First-principles data

Crystal & Space group & Case & Functional & Remark & Result \\
\hline
Heusler InMgNi$_{2}$ & - & - & PBEsol & - & cell volume per atom 14 Å3/atom \\
In4PAs2Sb & Cm & -2.25% biaxial strain in the (001) plane & LDA (VWN) & - & computed energy band gap 0.0 eV \\
trigonal S$_{4}$Se$_{4}$TaW$_{3}$ & #156 & - & r²SCAN & doubtful: it includes the strain energy of another functional's geometry & formation energy per atom -0.8 eV per atom \\
titanium sulfide (TiS$_{2}$) & - & two-dimensional crystal, in the unit cell of SnS$_{2}$ & PBE & - & average nearest-neighbor distance ⟨d$_{NN}$⟩ 2.497 Å; vertical distance between the top and bottom atoms 2.586 Å; average Ti-site bond length (6 nearest neighbors) 2.497 Å \\
hexagonal niobium phosphide (NbP) & #194 & - & r²SCAN & - & density of states within about 0.2 eV of the Fermi energy 0.485 states/eV per atom; average v$_{F}$ 4.528 10⁵ m/s \\
orthorhombic As$_{2}$Ga$_{3}$P & #44 & - & HSE06@PBE & - & computed energy band gap 1.8 eV \\
Ba2TiNbS6 & P-3m1 & - & MACE-MPA-0 (machine-learned potential) & - & elastic stiffness c11 85.68 GPa; elastic stiffness c12 36.04 GPa; elastic stiffness c13 28.84 GPa; elastic stiffness c33 119.2 GPa; elastic stiffness c44 0.32 GPa \\
Cd5S3Se2 & I-4m2 & - & PBEsol & - & hole effective mass (harmonic mean over directions) 0.226 m₀; G$_{H}$ 16.64 GPa; E$_{VRH}$ 45.52 GPa; elastic stiffness c11 85.75 GPa; elastic stiffness c12 36.07 GPa \\
orthorhombic CdHgSTe & #25 & biaxially strained by -0.5% in the (001) plane & PET-MAD-S 1.6 (machine-learned potential) & - & strain-induced change in total energy 0.196 meV per atom; mean in-plane stress σ$_{∥}$ (positive = tensile) -0.211 GPa \\
trigonal magnesium zinc oxide (MgZn$_{2}$O$_{3}$) & #156 & biaxially strained by -3% in the (10-10) plane & PBE & - & cell volume per atom 12 Å3/atom \\
LuYO3 & P3m1 & +0.5% uniaxial strain along [11-20] & PBE & - & computed energy band gap 4.3 eV \\
orthorhombic strontium zirconium tin oxide (Sr$_{2}$ZrSnO$_{6}$) & #38 & - & MACE-MPA-0 (machine-learned potential) & - & cell volume per atom 14 Å3/atom \\
GaAl3AsSb3 & Cm & +2% biaxial strain in the (100) plane & GLLB-SC & - & hole effective mass (harmonic mean over directions) 0.156 m₀ \\
MgHf2Nb & Pmm2 & - & PET-OMAD-S (machine-learned potential) & - & formation energy per atom 0.2 eV per atom \\
Cd2HgS3 & Imm2 & - & PBE & - & bulk modulus B 53 GPa \\
Cd5HgS3Se3 & P3m1 & - & r²SCAN & - & cell volume per atom 27 Å3/atom \\